DFT results

According to LAK on r²SCAN geometries, a Ga atom (neighbours O at 1.87, 1.88, 1.90 and 1.95 Å; nearest metal In at 3.01 Å; 2.47 Å from the defect) at interstitial H (charge +1; as a hydroxyl; nearest metals Ga at 2.5 Å, In at 2.6 Å, In at 2.8 Å, Zn at 2.8 Å and Ga at 2.8 Å) in InGaZnO4 with an amorphous structure (remark: such values missed their lab check; a learned potential made the glass) has a ⁷¹Ga quadrupole coupling constant (C_Q) of -24.3 MHz and an asymmetry parameter η of the electric field gradient tensor of 0.60.